DFT results

crystal; space group; case; observed; method; result
Au3Cu3Sn5Bi; P3m1; ε_biax = +0.8% in the (0001) plane; -; DFT-LDA; calculated band gap 0.0 eV
TaTi2SnSe8; P2/m; +3.38% [100]/[010] shear strain; -; DFT-LDA; near-Fermi-level density of states (DOS, window half-width ≈ 0.4 eV) 0.386 states/eV per atom
Ba4Zr3PbO12; Im-3m; -; -; DFT-LDA; calculated direct gap Eg,dir 2.603 eV
Ta2CrC3; Immm; -; -; DFT (PBE); magnetic moment 0.4 μ_B/atom
CuGaO2; R3m; -; -; DFT (PBEsol); "near-Fermi-level density of states (DOS, window half-width ≈ 0.2 eV) 0.358 states/eV per atom; Fermi-surface average of vF 1.792 10⁵ m/s"
stannic oxide; Fd-3m; -; SnO2 (rutile, P42/mnm): band gap = 3.7 eV (0 K); DFT (PBE); calculated direct gap Eg,dir 1.355 eV
Ta2NbAsO10; Pm; under 10 GPa; -; DFT (PBE); "lattice constant a 3.835 Å; unit-cell edge length b 3.729 Å; c lattice constant 12.63 Å; crystallographic density Dx 6.338 g cm⁻³; mean nearest-neighbor separation 1.842 Å"
L12 Zr3Al; -; -; -; DFT (PBE); enthalpy of formation -0.3 eV atom⁻¹